DFT results

At the DFT-LDA level, polar orthorhombic (Pca21) HfO2 with Mg on 6.25% of the cation sites and compensating vacancies on 3.12% of the O sites (stress-free, one quasi-random Hf30Mg2O62 cell) (remark: not checked against measurements) shows a lattice parameter a of 5.156 Å, a unit-cell edge b of 4.982 Å and a c lattice parameter of 5.014 Å.

According to DFT (r2SCAN), In-doped zinc-blende Al₀.₆₇Sc₀.₃₃N (2.08% of cations replaced) (stress-free, one quasi-random Al31Sc16InN48 cell) (remark: not checked against measurements) has a lattice parameter a of 4.550 Å.

At the RPBE level, L10 TiGa (P4/mmm) shows a lattice parameter a of 2.8442 Å and a unit-cell parameter c of 4.0077 Å.

At the DFT-LDA level, zinc blende AlN with Ca on 8.33% of the cation sites and Ge on 8.33% of the cation sites (stress-free, one quasi-random Al40Ca4Ge4N48 cell) (remark: not checked against measurements) shows a lattice parameter a of 4.412 Å.

At the r²SCAN+rVV10 level, a (001) superlattice of rutile TiO2 and SiO2 (2 and 1 cation planes in turn, stress-free, space group P21/c, the ideal rutile cell's axes a ≤ b) (remark: not checked against measurements) shows a lattice parameter a of 4.444 Å, a cell parameter along the b axis of 4.444 Å, a unit cell parameter c of 2.868 Å, a formula unit volume V_fu of 28.32 Å³ and a largest absolute difference between a cell angle and 90° of 0.1 deg.

According to RPBE, cubic intermetallic ScNi₂In (Fm-3m) has a lattice parameter a of 6.3487 Å.

According to DFT-LDA, wurtzite AlN co-doped with Ga (8.33% of cation sites) and Gd (8.33% of cation sites) (stress-free, one quasi-random Al40Ga4Gd4N48 cell) (remark: not checked against measurements) has a lattice parameter a of 3.152 Å and a c lattice parameter of 5.031 Å.

At the DFT (PBEsol) level, HfO₂:Ca (Pca2₁, 3.12% cation-site substitution, 1.56% of O sites vacant for charge balance) (stress-free, one quasi-random Hf31CaO63 cell) (remark: not checked against measurements) shows a lattice parameter a of 5.232 Å, a unit-cell edge b of 5.021 Å and a c lattice parameter of 5.061 Å.